In experiments on CsSnCl3 (phase not stated), the band gap is 2.8 eV.
Q: What does PBEsol0 give for CsSnCl3 (cesium tin chloride) (I4/mcm, tetragonal)?
A: The calculated energy band gap is 1.97 eV.

Q: What does HISS give for Cu4Hg4As3P (I4mm, tetragonal)?
A: The electronic density of states near the Fermi level (within about 0.4 eV) is 0.247 states/eV per atom.